DFT results

pristine (001) facet of C54-type TiSi$_{2}$, F atom (in F3S; bonded to S; F-S 1.59 Å; one of 2 alike) of reacted SF6 (split into F3S (on Si) and 3 × F (on Ti)), adsorbed at a surface density of 0.64 × 10¹⁴ per cm² by r2SCAN ΔSCF on r2SCAN+rVV10 geometries (remark: not checked against measurements; the thin slab distorts; the surface is metastable, as it has a lower form; other products may be lower) → BE(F 1s) + Φ(adsorbate-free surface) − BE(F 1s, F bonded to S in SF$_{6}$ gas) -4.74 eV, initial-state part of BE(F 1s) + Φ(adsorbate-free surface) − BE(1s of S-bonded F in SF$_{6}$ gas) -1.20 eV, F 1s final-state shift (screening part only) vs. S-bonded F in SF$_{6}$(g), after adding the adsorbate-free surface work function -3.54 eV
amorphous Al2O3 with 7.2 OH per nm², F atom (bonded to Ta, and to Al of the surface) of intact adsorbed TaF5, coverage 0.90 per nm² by PBEsol ΔSCF on r2SCAN+rVV10 geometries (remark: not checked against measurements; one small patch, and a learned potential made the glass; the surface is metastable, as it has a lower form; a bond of the surface opens) → F 1s core-level shift relative to F bonded to Ta in gas-phase TaF$_{5}$ (heavy-atom neighbor at 1.88 Å) -2.38 eV
low quartz (SiO$_{2}$), F–As complex (FO–AsSi), charge -2, atom: F with 1 Si at 1.74 Å, part of the defect by r2SCAN ΔSCF (remark: such values missed their lab check, which had only other elements) → F 1s XPS chemical shift vs. F on the O site (q = +1) -7.70 eV, initial-state contribution to the F 1s core-level shift relative to substitutional F on the O site in charge state +1 -7.14 eV, final-state contribution to the F 1s core-level shift relative to F on the O site in charge state +1 -0.56 eV
0.25 ML O(hcp)/Ru(0001)-(2×2), F atom (bonded to B; one of 2 alike) of intact adsorbed BF3, adsorbed at a surface density of 0.99 × 10¹⁴ per cm² by r2SCAN ΔSCF on r2SCAN+rVV10 geometries (remark: not checked against measurements) → BE(F 1s) + Φ(adsorbate-free surface) − BE(F 1s, F bonded to B in BF$_{3}$ gas) -4.34 eV, initial-state part of BE(F 1s) + Φ(adsorbate-free surface) − BE(1s of B-bonded F in BF$_{3}$ gas) -1.93 eV, F 1s final-state shift (screening part only) vs. B-bonded F in BF$_{3}$(g), after adding the adsorbate-free surface work function -2.41 eV
non-crystalline HfO$_{2}$ carrying 6.7 OH per nm² of surface, F atom (in C2F3O2; bonded to C; one of 3 alike) of reacted CF3COOH (split into C2F3O2 (on Hf) and H (on O)), adsorbed at a surface density of 0.84 × 10¹⁴ per cm² by PBEsol ΔSCF on r2SCAN+rVV10 geometries (remark: not checked against measurements; one small patch, and a learned potential made the glass; other products may be lower) → chemical shift ΔE$_{b}$ of the fluorine 1s binding energy relative to fluorine bonded to carbon in CF$_{3}$COOH vapour -1.46 eV
wurtzite GaN (space group No. 186), N-site F (FN), charge 0, atom: F with 3 Ga at 1.92 to 2.26 Å, part of the defect by HSE06 ΔSCF on r2SCAN geometries (remark: such values missed their lab check, which had only other elements) → F 1s XPS chemical shift vs. F on the N site (q = +2) -1.89 eV
bare Si(100) in the p(2×2) buckled-dimer reconstruction, F atom (bonded to Si of the surface; F-surface Si 1.60 Å) of reacted NF3 (split into N (on Si) and 3 × F (on Si)), adsorbed at a surface density of 0.85 × 10¹⁴ per cm² by PBEsol ΔSCF on r2SCAN+rVV10 geometries (remark: not checked against measurements; other products may be lower) → chemical shift ΔE$_{b}$ of the fluorine 1s binding energy relative to fluorine bonded to nitrogen in NF$_{3}$ vapour -4.37 eV
pristine NiAl (110) facet, F atom (bonded to Al of the surface) of adsorbed atomic F, adsorbed at a surface density of 1.08 × 10¹⁴ per cm² by PBEsol ΔSCF on r2SCAN+rVV10 geometries (remark: not checked against measurements) → BE(F 1s) + Φ(adsorbate-free surface) − BE(F 1s, F bonded to H in HF gas) -6.17 eV